Calculated properties

Task: estimate the PET-MAD-S 1.6 (machine-learned potential) result for monoclinic La2OSe2 in P2_1/c (+0.8% biaxial strain in the (001) plane).
Answer: strain energy 0.914 meV per atom and average in-plane normal stress (+ tensile, − compressive) 0.731 GPa